rev-vdW-DF2 gives SiH(CH₃)₃* → Si(CH₃)₃* + H* on Ru(0001) at an hfac precoverage of 1.3 nm⁻² (1.59 nm² cell, hfac: hexafluoroacetylacetonate) (remark: this method missed its lab check on clean surfaces' barriers; no saddle was found on the path; the clean surface's value is doubtful; the clean surface's cell may differ in width) a change in peak energy of the proposed reaction pathway from the clean surface, both referenced to the gas phase of -0.97 eV.

RPBE//rev-vdW-DF2 predicts that the reaction SiH4* → SiH3* + H* on Ni/Si-terminated NiSi(111) precovered with 1.3 iPr-amd per nm² (1.54 nm² cell, iPr-amd: N,N'-diisopropylacetamidinate) (remark: no saddle was found on the path; the clean surface's cell may differ in width; the clean surface's value is doubtful; it binds differently on the clean surface) has a change in peak energy of the proposed reaction pathway from the clean surface, both referenced to the gas phase of 0.69 eV.